crystal; symmetry; case; method; remark; result; expt.
orthorhombic ordered HgSe0.75Te0.25; Pmn21; neutral Se_Te, 32-atom cell; r2SCAN; -; "average outward breathing displacement of the defect's nearest neighbours -0.120 Å; maximum change in position of a host atom 0.133 Å"; -
rhombohedral Al2LaMgPt4; R-3m; (11-20) surface plane, 6.4 Å film; r2SCAN+rVV10; -; electronic density of states near the Fermi level (within about 0.2 eV) 0.510 states/eV per atom; -
Ni3Si; Pm-3m; Rh substituting for Si, 1 in 8; PBEsol; -; electronic density of states near the Fermi level (within about 0.4 eV) 0.944 states/eV per atom; -
Rh3Sn; Pm-3m; In substituting for Sn, 1 in 8; PBEsol; -; electronic density of states near the Fermi level (within about 0.4 eV) 1.087 states/eV per atom; -
tetragonal HfZn3Zr4; P4/mmm; W_Zr (next to 4 Hf, 4 Zn and 4 Zr), 1 in 16; HSE06; -; electronic density of states near the Fermi level (within about 0.4 eV) 0.611 states/eV per atom; -
chalcopyrite zinc tin arsenide; I-42d; Sc_Zn, 1 in 8; HSE06; -; "computed widest DOS gap near the Fermi level EF 0.769 eV; computed energy separation between the highest filled and lowest empty states 0.000 eV"; undoped ZnSnAs2 (I-42d): band gap 0.7 eV
hexagonal BaGaPd2; P63/mmc; (11-20) surface plane, 8.8 Å film; HSE06; -; electronic density of states near the Fermi level (within about 0.2 eV) 0.453 states/eV per atom; -
tetragonal C2NTi6; P42/mnm; -; r2SCAN; -; bulk modulus 202 GPa; -
HfZrTi2Se8; C2/m; sheet, 1 layer; rev-vdW-DF2; -; work function 5.56 eV; -
hexagonal Ge3LaTi; P63/mmc; neutral B_i, 30-atom cell, from the pure elements; PBEsol; -; ΔEf 2.50 eV; -
tetragonal Ga3MgSn4Sr2; P-4m2; neutral Mg_Sr, 30-atom cell, from the pure elements; r2SCAN+SOC; doubtful: it includes the strain energy of another functional's geometry; ΔEf 2.54 eV; -
cubic Rh3Ti5; Im-3m; Co_Rh, 1 in 12; PBEsol; -; electronic density of states near the Fermi level (within about 0.4 eV) 1.071 states/eV per atom; -
RbKAgP; P21/m; neutral Ag vacancy, 32-atom cell; HSE06; -; "computed widest DOS gap near the Fermi level EF 1.524 eV; computed energy separation between the highest filled and lowest empty states 0.000 eV"; -
rhombohedral In4PdPt2; R-3m; (10-11) surface plane, 3.6 Å film; PBEsol; -; work function 4.10 eV; -
rhombohedral Ac4Cl16Cs3K; R-3m; -; PBEsol; doubtful; mh* (harmonic average over directions) 3.612 m_0; -
tetragonal Ba2MgSr; P4/mmm; -; LDA; doubtful: it includes the strain energy of another functional's geometry; E_f 0.01 eV atom⁻¹; -
MgIr2In; Fm-3m; (110) surface, 4.5 Å film; r2SCAN; doubtful; electronic density of states near the Fermi level (within about 0.2 eV) 0.892 states/eV per atom; -
cubic indium phosphide; F-43m; Hf_In, 1 in 16; PBEsol; -; "computed widest DOS gap near the Fermi level EF 0.861 eV; computed energy separation between the highest filled and lowest empty states 0.000 eV"; undoped InP (cubic (-43m), F-43m): band gap 1.35 eV
monoclinic Al3As4In3Sb2; Cm; Sn_In (next to 2 As and 2 Sb), 1 in 9; vdW-DF3-opt1; doubtful: it includes the strain energy of another functional's geometry; substitutional energy 0.58 eV; -
tetragonal ordered Y3In0.75Al0.25; P4/mmm; -; PBEsol; -; electronic density of states near the Fermi level (within about 0.4 eV) 1.151 states/eV per atom; -
rhombohedral NO3Y3; R-3m; -; PBEsol; -; "computed widest DOS gap near the Fermi level EF 2.046 eV; computed energy separation between the highest filled and lowest empty states 2.046 eV"; -
tetragonal Ca2GeIr2Si; P4mm; -; HSE12s; -; electronic density of states near the Fermi level (within about 0.4 eV) 0.395 states/eV per atom; -
orthorhombic MoTa6W5; Immm; -; r2SCAN; -; Debye temperature ΘD from the average sound velocity 257.5 K; -
famatinite (Cu3S4Sb); -; Ge_S, 1 in 16; MACE-MPA-0 (machine-learned potential); -; substitutional energy 0.90 eV; -
tetragonal As2IrLaRh; P4/nmm; (100) surface plane, 4.3 Å film; PBEsol; -; work function 3.78 eV; -
BaIrGa6; P4/mmm; K substituting for Ba, 1 in 4; LDA; -; electronic density of states near the Fermi level (within about 0.4 eV) 0.387 states/eV per atom; -
orthorhombic AuLa2Pd3Sb4; C222; Si_Sb (site 2 of 3), 1 in 12; HSE06; -; substitutional energy 0.00 eV; -
monoclinic CrP2 (chromium diphosphide); C2/m; (100) surface plane, 10.6 Å film; r2SCAN+rVV10; -; electronic density of states near the Fermi level (within about 0.2 eV) 0.385 states/eV per atom; -
ScBiSb2Se6; Cm; sheet, 2 layers; r2SCAN+rVV10; doubtful; ionization potential (IP) 4.98 eV; -
monoclinic K2Sn3Te5; C2/m; (010) surface plane, 9.0 Å film; PET-MAD-S 1.6+D3(BJ) (machine-learned potential); -; surface energy γ 0.34 J/m2; -
Zr3Ru2NiGa3; P-62m; (10-10) surface, 18.4 Å film; optPBE-vdW; -; computed energy band gap 0.00 eV; -
rhombohedral Bi2HgSn; R-3m; (11-20) surface plane, 6.6 Å film; PET-OMat-S (machine-learned potential); -; surface energy γ 0.33 J/m2; -